First-principles data

At the r2SCAN level, Sc3Zr2In3 (space group P6_3/mcm) shows a V/N of 23.8 Å^3/atom.